First-principles data

Formula; Symmetry; System; Functional; Remark; Result
Hf4 Pd1 Pt1; P4/mmm, #123; +2.4% uniaxial strain along [001]; r2SCAN+SOC; doubtful; energy relative to the unstrained cell 2.652 meV/atom
Ag3NbS2TeSe; Cm; -; r2SCAN+D3(BJ)-ATM; -; "mean electronic relative permittivity 5.429; long-wavelength refractive index (mean over directions) 2.330"